DFT results

With HISS, we obtain for O-site C near the a-SiO₂/a-InGaZnO₄ interface (z = 6.4 Å into amorphous InGaZnO₄, with z = 0 at interface 2) (remark: one site in one model; shallow levels aren't counted; includes a wider rearrangement of the stack; its depth differs with its charge) a stable charge with the Fermi level at the VBM of amorphous InGaZnO4 of 6 e and a stable charge with the Fermi level at the CBM of amorphous InGaZnO4 of 4 e.